BaYAgTe2S [#63], at 300 kelvin by r2SCAN+rVV10 -> lattice thermal conductivity (a) 2.5 W/(m K), lattice thermal conductivity (b) 1.5 W/(m K), lattice thermal conductivity (c) 1.8 W/(m K)